formula & case & method & zero phonon line (electron capture at charge 0) [eV] & relaxation energy (electron capture at charge 0) [eV] & mean phonon energy (electron capture at charge 0) [meV] & lower bound on the Huang Rhys factor (electron capture at charge 0) & classical barrier to nonradiative capture (electron capture at charge 0) [eV] & emission peak if radiative (electron capture at charge 0) [eV] \\
\hline
B-ditantalum pentoxide & Ir_Ta center & HSE & 2.57 & 0.95 & 82 & 11.6 & 0.68 & 1.61 \\